Cu (fcc) sigma-3 (111)[1-10] symmetric tilt grain boundary containing Cr, most stable site, one solute atom per 0.66 nm²
functional: r2SCAN
shortest Cr-Cu distance from the solute: 2.56 Å
Bader charge of the Cr solute: 0.75 e
Hirshfeld magnetic moment of the Cr solute: 3.40 μB
Voronoi volume of the Cr solute: 11.9 Å³